GGA-PBEsol gives Ga2Al2B3As7 (I-4m2) an electron effective mass m* of 0.30 m_e.
MACE-MPA-0+D3(BJ) (machine-learned potential) gives Zn3Te2S (Cmc21) a Voigt–Reuss–Hill shear modulus of 20.95 GPa, a VRH Young's modulus of 55.90 GPa, a Hill-averaged Poisson ratio of 0.334, a polycrystalline P-wave velocity of 3.970 km/s, a v_t (polycrystal) of 1.981 km/s and a Debye temperature from elastic wave velocities of 226.1 K.
PBE+D3(BJ) gives ordered In0.75Ga0.25Se (P3m1) (remark: doubtful: the gap is so narrow that the bands may be inverted) a directionally averaged hole effective mass (harmonic mean) of 0.104 m_e.
r²SCAN gives NbN (Fm-3m) (remark: doubtful) a density of electronic states g(E) within roughly 0.2 eV on either side of the Fermi level of 0.425 states/eV per atom.